Simulation summary

Formula; Symmetry; System; Functional; Result
tetragonal MgCaTe₂; P4/mmm, #123; -; r2SCAN meta-GGA; "mass density 4.474 g/cc; average nearest-neighbor distance 3.093 Å; a-axis length 4.375 Å; c lattice constant 6.198 Å; avg. NN distance at the Mg site (6 neighbors) 3.095 Å"
TaTi2SiC4; P3m1; -0.8% uniaxial strain along [0001]; revTPSS; theoretical E_gap 0.00 eV